Calculated properties

YIrH6 (space group R-3m) by DFT-r2SCAN → shear modulus G 49 GPa, Young's modulus 123 GPa
Zn7CoTe8 (space group F-43m, cubic) by r²SCAN+rVV10 → shear modulus G 25 GPa, Young's modulus 64 GPa
RuOsBe2Ge2 (space group P4mm) by DFT-r2SCAN → shear modulus G 162 GPa, Young's modulus 388 GPa
RuO2 (space group P4_2/mnm, tetragonal) by DFT-r2SCAN → shear modulus G 109 GPa, Young's modulus 288 GPa